[r²SCAN+D3(BJ)] HfSeTa (P4/nmm), freestanding sheet, thickness of 2 layers: mean distance to the nearest neighbour = 2.745 Å, height between the outermost atoms = 16.95 Å, mean spacing of the layers = 9.780 Å